Simulation summary

As6 Ga3 In3 Te4 Zn4 in P1, triclinic by r2SCAN+rVV10 => shear elastic modulus 31 GPa, Young's modulus E 79 GPa
KVO3·H2O in Pna21, orthorhombic by r2SCAN => bulk modulus K 32 GPa
K2 S5 Sc4 in P-3m1, trigonal, (0001) facet by r2SCAN+rVV10 => work function φ 3.15 eV
NaBa2La2Zn12 in I4/mmm by r2SCAN => shear elastic modulus 16 GPa, Young's modulus E 41 GPa
Be2 Gd1 Ge2 in I4/mmm, tetragonal, (103) facet by r2SCAN => γ_surf 0.65 J/m2
Cs1 H2 Rb1 S1 Se1 in Pm, monoclinic by r2SCAN+rVV10 => magnetization M 0.00 μB per atom
C4 Sc3 Ta1 in Pm-3m, cubic by r2SCAN => magnetization M 0.00 μB per atom
lanthanum orthotantalate in C2/c, monoclinic, (010) facet, against: InP by band alignment (HSE06, as a correction to r2SCAN) => ΔE_c relative to InP (HSE06) 1.96 eV, hole barrier height Φ_h from InP (HSE06) 2.34 eV, HSE06 barrier min(Φ_e, Φ_h) for injection from InP at the most stable surface 1.96 eV